Calculated properties

With GGA-PBEsol, we obtain for TiRu5Al4 (110) (space group P4/mmm, #123) (6.4 Å film) a mean density of states in a window of roughly ±0.2 eV centred on E_F of 1.091 states/eV per atom.
Calculations on Mg2AgGaSe4 (space group I-42m, #121) with r²SCAN yield a ΔH_f of -1.00 eV atom⁻¹.